DFT results

According to HSE06, an interstitial H2O (molecular or as 2 OH) in low-density amorphous InGaZnO4 (ρ = 4.75 g/cm³) (averaged over void-adjacent sites) (remark: a learned potential made the glass; not checked against measurements, and a related check on crystals missed) has an energy as two hydroxyls less that as the whole molecule of -0.46 eV.
At the optB88-vdW//rev-vdW-DF2 level, PF3(ads) on CoAl(110), mixed Al–Co termination (0.91 nm² surface supercell) (remark: not checked against measurements; a forced packing, past saturation) shows a mean adsorption energy per adsorbate (negative if bound) (6.6 per nm²) of -1.13 eV.
According to ωB97M-V//ωB97X-D3(BJ), the gas-phase dissociation BCl2(OSiH3) → BCl(OSiH3) + Cl (remark: not checked against measurements) has a bond dissociation energy at 0 K of 5.22 eV.
According to PBE0-D3(BJ), the gas-phase reaction GeF2(OH)2 → GeF2(OH) + OH (remark: not checked against measurements) has a bond dissociation enthalpy at 298 K of 418.9 kJ/mol and a reaction entropy at 298 K and 1 bar of 163 J/(mol K).
According to RPBE on r2SCAN+rVV10 geometries, a single Ni adatom on free-standing monolayer h-BN with an H-terminated six-atom ring vacancy (6 rim atoms, one H each) (remark: not checked against measurements; the atom pulls one of the sheet's from its place; leaving the opening costs more) has a barrier to pass through the sheet from where it lands of 0.52 eV.
At the RPBE on rescaled rev-vdW-DF2 geometries level, S occupying a single Si vacancy 1.4 Å below the MnP-type RhSi(011) surface with Si termination (b < a < c setting, S relaxes off-site) (remark: the same calculation in rev-vdW-DF2 missed its lab check on pure metals) shows a substitution energy (S taken from gaseous H2S minus H2, Si returned to solid Si) of 1.07 eV.
At the PBE0-D3(BJ)//ωB97X-D3(BJ) level, the Co(tmeda)Cl2 + AlH3 → CoH(tmeda)Cl + AlH2Cl ligand-transfer reaction in the gas phase (tmeda: tetramethylethylenediamine) (remark: not checked against measurements) shows a reaction enthalpy at 298 K of 19.6 kJ/mol.
According to ωB97X-D3(BJ), gaseous WSF2 (name: difluorosulfidotungsten) has a zero-point energy of 0.155 eV.
According to HSE06 on r2SCAN+rVV10 geometries, a 4-layer stack of BN in Ab Bc Ca Ab stacking (planes listed from the bottom, A/B/C for anions, vertical displacement field given as D/ε0, positive values point upward, atomic coordinates frozen) (remark: not checked against measurements) has a calculated band gap at 0 V/nm of 5.425 eV.
According to GGA-PBEsol, one Ru adatom on the W(110) surface biaxially compressed by 3% (remark: the same calculation in r2SCAN+rVV10 missed its lab check on metal adatoms) has an adsorption energy from the free atom (negative if bound) of -7.507 eV.
At the r2SCAN+rVV10//rev-vdW-DF2 level, the reaction cyclo[C(CHCH3)CHCHCHCH]* + O* → cyclo[C(CHCH2)CHCHCHCH]* + OH* on Rh(211) (remark: the same calculation in rev-vdW-DF2 missed its lab check; the slab's lower magnetic state isn't used) shows an activation barrier from the separately adsorbed reactants of 1.17 eV.
At the GGA-PBEsol level, coherently strained Mo on Zn(0001) (remark: the same calculation in r2SCAN+rVV10 missed its lab check on wetting) shows an energy per atom to add monolayer 1 from the unstrained bulk metal (negative if it wets) of 1.37 eV, an energy per atom to add monolayer 2 from the unstrained bulk metal of 0.55 eV, an energy per atom to add monolayer 3 from the unstrained bulk metal of 0.59 eV, a change in surface energy from the first monolayer, against the bulk metal of 3.75 J/m², a binding energy per atom of the first monolayer against free atoms (positive if bound) of 5.75 eV and an energy per atom to bury the first monolayer under the substrate's top layer of -0.55 eV.